Simulation summary

bare Ir(111), band of the umbrella of CH3 bonded to O (one mode per cell) at the reacting site before the step OMe* + H* → MeOH (earlier: MeOH dissociates at a bond to H), 1.0 nm² cell by r2SCAN+rVV10 (remark: not checked against measurements) → absolute IR intensity A per cell (E-field perpendicular to the surface) 1.7 km/mol